Within PBEsol+DMFT, PdPtBi2O8 in P2/m (-1% biaxial strain in the (100) plane) is found to have an instantaneous d-shell moment (maximum over sites) of 1.142 μ_B.